- Ba2Mg6In3 (space group P-62m): r²SCAN imaginary part of the interband dielectric function at 0.5 eV 77, imaginary part of the interband dielectric function at 0.75 eV 46, imaginary part of the interband dielectric function at 1 eV 24, imaginary part of the interband dielectric function at 1.25 eV 23, imaginary part of the interband dielectric function at 1.5 eV 18, imaginary part of the interband dielectric function at 2 eV 14
- Mg₂Au₂Zn (space group P4/mbm): r²SCAN N(E_F) 0.30 per eV per atom
- Li6WO6 (space group R-3): r2SCAN shifted to the HSE06 gap direct-transition absorption onset at α = 1 × 10⁴ cm⁻¹ 5.07 eV, calculated absorption onset energy minus bandgap 0.10 eV, direct-transition absorption onset at α = 10 × 10⁴ cm⁻¹ 5.32 eV, direct-transition absorption coefficient α(589 nm) 0.00 per μm, η_max of an ideal 0.5 μm thick solar cell (direct transitions only) 0.0 %
- BaAlSbS₄ (space group P2₁/m): r2SCAN+rVV10 shifted to the HSE06 gap direct-transition absorption onset at α = 1 × 10⁴ cm⁻¹ 3.16 eV, calculated absorption onset energy minus bandgap 0.08 eV, direct-transition absorption onset at α = 10 × 10⁴ cm⁻¹ 3.47 eV, direct-transition absorption coefficient α(589 nm) 0.00 per μm, η_max of an ideal 0.5 μm thick solar cell (direct transitions only) 2.9 %
- V₃Mo (space group Fm3̄m): r²SCAN Drude plasma energy ħΩ_p 5.11 eV, √⟨v_F²⟩ 3.20 ×10⁵ m/s, electrical resistivity times electron MFP 6.99 ×10⁻¹⁶ Ω m²
- CaMgGe (space group Pnma): r²SCAN electron effective mass along c 0.36 m₀, electron effective mass along b 0.50 m₀, electron effective mass m_e* along the a direction 1.6 m₀
- Hf₃AlCN (space group P3̄m1): r²SCAN mean imaginary part of the interband dielectric function from 800 to 2500 nm 29
- Ni₃ZnB₂ (space group C2/m): r²SCAN colour parameter L* 77, CIE a* -1, CIELAB yellow-blue coordinate b* 5, CIE 1976 a,b chroma 5